PBEsol predicts that TaTi3V6W2 [R-3m, rhombohedral] (ordered R-3m structure with 12% unlike-atom pairs) has an energy of formation of -0.01 eV per atom.